First-principles data

BeCo2O4 (Fd-3m) | r²SCAN+U | formation energy -1.7 eV/atom
YCu2Ag3 (P6/mmm) | r²SCAN | volume 18 Å³/atom
Bi2AgRbO4 (C2/m) | r²SCAN, of the electrons alone, at long wavelengths | refractive index 2.077 | birefringence 0.441
MoScC2 (R3m) | r²SCAN | density 6.04 g/cm³ | energy above competing phases 169 meV/atom | cohesive energy 6.51 eV/atom | states at Fermi level 0.58 per eV per atom
BiBa2SbO6 (R-3) | HSE | calculated band gap 2.9 eV
TiAgTlTe3 (P21/m) | r²SCAN | electronic permittivity by r2SCAN 19.37
Ga2PbS4 (I4) | r²SCAN+rVV10 | static dielectric constant 29
Li2TeO4 (P4122) | r²SCAN | magnetic moment 0.0 μB/atom